Calculated properties

r2SCAN+D3(BJ) predicts that tetragonal AgAlGeS4 [#82] has a mean electron effective mass of 0.31 m_e.
PBEsol gives monoclinic Na2HgBr3Cl [#8] a mean electron effective mass of 0.32 m_e.
GLLB-SC gives hexagonal CdPbSSe [#187] (remark: doubtful) a mean electron effective mass of 0.15 m_e.
PBEsol+D3(BJ) gives tetragonal Li2AlH5 [#123] a mean electron effective mass of 0.66 m_e.